DFT results

r2SCAN meta-GGA run on NbNi₂Al(110) surface (P4/mmm), 17.6 Å slab finished: γ_surf = 2.1 J/m^2
PBEsol+U run on layered perovskite strontium orthotitanate(001) surface, 18.8 Å slab (remark: doubtful: it includes the strain energy of another functional's geometry) finished: γ_surf = 0.7 J/m^2
HSE06 hybrid DFT run on Ca₄S₃(10-11) surface (R-3m), 6.8 Å slab (remark: doubtful: it includes the strain energy of another functional's geometry) finished: γ_surf = 1.0 J/m^2
MACE-MPA-0 (machine-learned potential) run on dicobalt nitride(100) surface (Pnnm), 6.3 Å slab finished: γ_surf = 1.5 J/m^2
DFT (PBEsol) run on CuHgInTe3 (Cm), (010) surface, 4.4 Å film finished: γ_surf = 0.3 J/m^2
optPBE-vdW run on Au2Cu (Pnma), (010) surface, 8.0 Å film (remark: doubtful: it includes the strain energy of another functional's geometry) finished: γ_surf = 1.1 J/m^2
PET-OMat-S (machine-learned potential) run on Y₅NiAu₄(101) surface (P4/mmm), 10.3 Å slab finished: γ_surf = 1.0 J/m^2
HISS run on Ta₈Nb₃(100) surface (C2/m), 7.7 Å slab (remark: doubtful: it includes the strain energy of another functional's geometry) finished: γ_surf = 3.1 J/m^2
PET-OMat-S (machine-learned potential) run on WMoCr(11-20) surface (P3m1), 4.3 Å slab finished: γ_surf = 2.8 J/m^2
MACE-MPA-0 (machine-learned potential) run on ScFeCo₂Sb₂(100) surface (Pmn2₁), 8.3 Å slab finished: γ_surf = 1.1 J/m^2
rSCAN run on calcium nitride bromide(11-20) surface (R-3m), 5.5 Å slab (remark: doubtful: it includes the strain energy of another functional's geometry) finished: γ_surf = 1.0 J/m^2
TPSS run on NaF₃(11-20) surface (R-3m), 7.4 Å slab (remark: doubtful: it includes the strain energy of another functional's geometry) finished: γ_surf = 0.2 J/m^2
HSE06 hybrid DFT run on LaIrSbO(100) surface (P4/nmm), 12.6 Å slab (remark: doubtful: it includes the strain energy of another functional's geometry) finished: γ_surf = 1.0 J/m^2
WC run on TaCoCuAl(110) surface (F-43m), 6.3 Å slab (remark: doubtful: it includes the strain energy of another functional's geometry) finished: γ_surf = 2.5 J/m^2
HSE06 hybrid DFT run on PbSnSSe(010) surface (Cm), 8.5 Å slab finished: γ_surf = 0.3 J/m^2
r²SCAN+D3(BJ)-ATM run on Pd3Ag4 (Immm), (100) surface, 5.6 Å film finished: γ_surf = 1.6 J/m^2
HSE06 hybrid DFT run on MoRhP(010) surface (Pnma), 5.8 Å slab (remark: doubtful: it includes the strain energy of another functional's geometry) finished: γ_surf = 2.6 J/m^2
HSE06 hybrid DFT run on WMoPt₄(110) surface (P4/mmm), 3.9 Å slab (remark: doubtful: it includes the strain energy of another functional's geometry) finished: γ_surf = 2.5 J/m^2
MACE-MPA-0 (machine-learned potential) run on Hf₂NbWC₄(010) surface (C2/m), 6.3 Å slab finished: γ_surf = 2.6 J/m^2
DFT (PBEsol) run on ScZrAl (I4mm), (110) surface, 11.1 Å film finished: γ_surf = 1.6 J/m^2
r²SCAN+rVV10 run on YCuBC (P4/nmm), (100) surface, 8.9 Å film (remark: doubtful: it includes the strain energy of another functional's geometry) finished: γ_surf = 2.3 J/m^2
BLYP run on tripotassium vanadate(100) surface (I-42m), 5.6 Å slab (remark: doubtful: it includes the strain energy of another functional's geometry) finished: γ_surf = 0.3 J/m^2
DFT (PBEsol) run on Mg₂AgAlS₄(100) surface (I-42m), 8.5 Å slab finished: γ_surf = 0.9 J/m^2
r2SCAN meta-GGA run on Ba₃Se₂Po(10-10) surface (P-3m1), 12.3 Å slab finished: γ_surf = 0.8 J/m^2